First-principles data

PBEsol on r2SCAN geometries predicts that vacancy-assisted cadmium migration in V2AlC (vanadium aluminum carbide) (P63/mmc) (on Al's site, paired with a vacancy of Al) (remark: the same calculation in r2SCAN missed its lab check) has an activation energy of diffusion at a fixed vacancy concentration of 0.77 eV.
r2SCAN molecular dynamics gives one impact of a neutral 50 eV Ar atom on reconstructed F-terminated a-Al2O3 surface (incident along the normal, aimed at a point 0.1 Å from the highest atom, which is F, on a line that passes 0.07 Å from F 1.3 Å above the top and 0.98 Å from Al at the top, slab at 0 K) (remark: one trajectory, not a mean; a learned potential made the glass) a kinetic energy of the atoms that stay (at the run's end, after 402 fs) of 10.05 eV, a gain in potential energy (at the run's end, after 402 fs) of 12.64 eV and an energy carried off by the damping that stands for the surrounding solid (at the run's end, after 402 fs) of 26.62 eV.
PBEsol predicts that the Cu impurity on the (111) surface of Co (cobalt) (Fm-3m) (unreconstructed, with the B step (close-packed, with a triangular microfacet), on the vicinal (332) surface with terraces 11.3 Å wide, one Cu per 7.3 Å of step, with Cu as an adatom on the terrace, in an hcp hollow) has a magnetic moment of Cu of 0.1 μB.
transition-state theory on rev-vdW-DF2//r2SCAN+rVV10 predicts that the etch step CF4(g) → CF3 (on 1 Rh) + F (on 3 Rh) (CF4 breaking its C-F bond) on Rh (111) surface, no adsorbates (0.99 nm² cell) (remark: not checked against measurements; its electronic state is in doubt; r2SCAN+rVV10's magnetism here may be an artefact) has a log10 of the rate of crossing the barrier in s⁻¹ (from the gas at 1 Torr, per free site, 25 °C) of -26.4, a log10 of the rate of crossing the barrier in s⁻¹ (from the gas at 1 Torr, per free site, 250 °C) of -13.1, a log10 of the rate of crossing the barrier in s⁻¹ (from the gas at 1 Torr, per free site, 600 °C) of -5.8 and a log10 of the rate constant of crossing the barrier in s⁻¹ (from the adsorbed state, 25 °C) of -18.3.
PBEsol predicts that Mo2C (dimolybdenum carbide) (Pbcn) (ζ-Fe2N-type structure, axes a < c < b, in shear on (010) along [100], other stresses relaxed) (remark: not checked against measurements; in r2SCAN an instability sets in before the peak) has an engineering shear strain at the peak stress of 24.5 %.
r2SCAN gives GaAlAs2 (space group P-4m2) with 12.5% of the Ga atoms replaced by Zn (1.4×10²¹ cm⁻³) (ordered alloy, periodic array of neutral dopants, at the undoped r2SCAN lattice, site symmetry -42m) (remark: not checked against measurements) a mean nearest-neighbor distance of Zn of 2.449 Å, a displacement of Zn from the lattice site of 0.00 Å and a mean nearest-neighbor distance of the replaced atom in the undoped host of 2.460 Å.
ωB97M-V/C-PCM//B3LYP-D4 gives oxidative attack of aqueous ClO⁻ on the Si–H bond of Si(OH)3-H (3 further explicit waters, etchant at 1 mol/L, multistep oxidation) (remark: this method missed its lab check; only the oxidant's O transfer was searched, and its Cl transfer may be much faster) a Gibbs energy barrier at 25 °C (largest rise from the reactants or any minimum reached first) of 67.7 kJ/mol and a log10 of the Eyring rate per bond in s⁻¹ (25 °C, 1 mol/L of etchant) of 0.9.
r2SCAN gives a freestanding (110) thin film (t = 0.57 nm) of CuAl2 (copper dialuminide) (I4/mcm) (5 atomic layers, both faces Al-terminated and cut 1.35 Å above the next Al layer, with 4.9 Cl atoms/nm² adsorbed in an ordered layer on the top face, 300 K, current along [1-1-1]) (remark: not checked against measurements) a ballistic conductance per width (Fermi level shifted by +0.2 eV) of 3.29 G₀/nm.
DD-PBE0 on HSE06 geometries gives a pair made of carbon-site chlorine and silicon-site scandium (ClC–ScSi) in 4H-silicon carbide (4H polytype, charge -1, spin 1/2, on the hexagonal site of C and the quasi-cubic site of Si, about C1 symmetry, nucleus: C with 4 Si at 1.83 to 1.90 Å, 1.83 Å from the atom with the most spin) an isotropic ¹³C hyperfine coupling a of 28.8 MHz, an axial ¹³C hyperfine coupling b (A∥ = a + 2b) of 1.75 MHz and a net spin on the atom (in its Voronoi cell) of 0.029 electrons.
r2SCAN gives InGaZnO4 (R3m) with Tl on 25% of the Zn sites (3.1×10²¹ cm⁻³) (crystal with Ga and Zn in separate layers, periodic array of neutral dopants, at the undoped r2SCAN lattice) (remark: not checked against measurements) a mean linear lattice strain if the cell were freed of 1.339 %, a lattice strain along c if the cell were freed of 2.688 %, a lattice strain perpendicular to c if the cell were freed of 0.664 %, a linear lattice strain per dopant density of 4.37 Å³ and a computed change in the band gap from the dopants' lattice strain alone of -0.189 eV.
PW6B95-D3(BJ)//ωB97X-D3(BJ) predicts that the product complex of the gas-phase ligand exchange TaH(CH3)3Cl + AlH3 → TaH2(CH3)3 + AlH2Cl (singlet) (remark: not checked against measurements) has an enthalpy at 298 K relative to the separated reactants of -180.2 kJ/mol.
r2SCAN molecular dynamics predicts that one impact of a neutral 15 eV Ar atom on Si(100)-(2×1) surface with all dimers doubly occupied by H (one per dimer atom) (incident along the normal, aimed at a point 0.1 Å from the middle of the widest gap between the top atoms, on a line that passes 1.91 Å from Si 1.2 Å below the top and 0.15 Å from Si 2.5 Å below the top, slab at 0 K) (remark: one trajectory, not a mean) has a greatest depth of the Ar (below the host's highest atom, negative above it) of 1.20 Å, a closest approach of the projectile to any H atom of 2.76 Å, a closest approach of the projectile to any Si atom of 1.84 Å, a greatest recoil energy of any of the slab's Si atoms of 3.07 eV and a greatest recoil energy of any of the slab's H atoms of 0.15 eV.
rev-vdW-DF2 predicts that the Pt monomer on monolayer MoSe2 (unreacted with the surface) (remark: the same calculation in r2SCAN+rVV10 missed its lab check; the program warned about an electronic state) has a binding energy against the free atom (positive if bound) of 2.94 eV.
LAK on r2SCAN geometries predicts that a hydroxyl's H at interstitial H (charge +1) in amorphous In-Ga-Zn oxide (In:Ga:Zn = 2:3:1) (remark: such values missed their lab check, which had only other elements; a learned potential made the glass; some sites aren't minima in HSE06; some sites include a lasting rearrangement of the glass) has a size of the quadrupole coupling C_Q of ²H (mean over the 6 sites where its O is bonded to 3 In) of 0.236 MHz, a size of the quadrupole coupling C_Q of ²H (mean over the 9 sites where its O is bonded to 1 In and 1 Ga) of 0.232 MHz, a size of the quadrupole coupling C_Q of ²H (mean over the 3 sites where its O is bonded to 1 In and 2 Ga) of 0.216 MHz and a size of the quadrupole coupling C_Q of ²H (mean over the 4 sites where its O is bonded to 1 In, 1 Ga and 1 Zn) of 0.237 MHz.
r2SCAN gives (0001) cleavage with Rh replacing Ru atoms at the fracture plane in Ru (ruthenium) (P63/mmc) (3.95 Rh per nm² or 1 per 4 primitive cells of the plane, neutral cell, cut between atomic planes 2.13 Å apart) (remark: not checked against measurements) a change in the rigid work of separation per Rh atom (from the pure crystal's) of -0.42 eV, a peak traction (in rigid separation) of 38.2 GPa and a relative change in the peak traction (from the pure crystal's) of -3.5 %.
PBEsol on r2SCAN geometries predicts that an excess Ag atom in non-crystalline In2O3 (charge +1, Fermi level at mid-gap, mean over cells' lowest sites) (remark: not checked against measurements; a learned potential made the glass) has a solution energy (against bulk Ag) of 0.24 eV and a solution energy (against a free Ag atom) of -2.85 eV.